Cs2Sn2O3 in R-3m by hybrid DFT (HSE06) → enthalpy of formation -1.4 eV/atom